DFT results

tetragonal rubidium iridium gallium germanide (RbIrGa₄Ge₂) (space group P4/mmm), (001)-oriented surface | DFT-r2SCAN | workfunction: 2.14 eV
tetragonal Cu₂SeS(100) surface (space group I4̄2d) | DFT-r2SCAN | workfunction: 5.85 eV
rhombohedral Nb-Be compound NbBe₃(112̄6) surface (space group R3̄m) | r²SCAN+rVV10 | workfunction: 4.39 eV
cubic Nb-Ag compound Nb₃Ag(221) surface (space group Pm3̄n) | DFT-r2SCAN | workfunction: 3.85 eV
orthorhombic tantalum vanadium boride (Ta₂VB₄) (space group Immm), (110)-oriented surface | DFT-r2SCAN | workfunction: 4.39 eV
hexagonal molybdenum beryllium boride (MoBeB) (space group P6₃/mmc), (101̄3)-oriented surface | DFT (LDA) | workfunction: 4.68 eV
orthorhombic praseodymium ruthenium germanide (PrRuGe₂) (space group Cmcm), (110)-oriented surface | DFT-r2SCAN | workfunction: 3.11 eV
Mg3In4 (space group R-3), (02-21) surface | r²SCAN+rVV10 | workfunction: 4.00 eV
orthorhombic Cr₂B(011) surface, nonmagnetic calculation | DFT-r2SCAN | workfunction: 4.27 eV [expt.: Cr2B (Fddd): work function 2.46 eV (extrapolated to 0 K from linear high-temperature dependence)]
NiB (space group Cmcm), (111) surface, no spin | RPBE | workfunction: 5.09 eV
tetragonal Sc-W-Ru compound Sc₄WRu₅(210) surface (space group P4/m) | DFT-r2SCAN | workfunction: 3.56 eV
KW19N30 (space group P-6), (0001) surface | DFT-r2SCAN | workfunction: 2.67 eV
L12 ErPt₃(111) surface | DFT-r2SCAN | workfunction: 4.52 eV
tetragonal La-Co-Al compound LaCoAl(001) surface (space group P4/nmm) | DFT-r2SCAN | workfunction: 2.35 eV
cubic Hf-Re-Ir compound Hf₂ReIr(331) surface (space group Fm3̄m) | DFT-r2SCAN | workfunction: 4.24 eV
rhombohedral Mg₃Ge₂Se₂(101̄4) surface (space group R3̄m) | r²SCAN+rVV10 | workfunction: 3.04 eV